ScAl2BC2O2 [P-3m1] by DFT (r2SCAN) => net magnetization 0.00 μB/atom
potassium hexachloroplumbate (K2PbCl6) [P-3, no. 147] by r²SCAN+rVV10 => net magnetization 0.00 μB/atom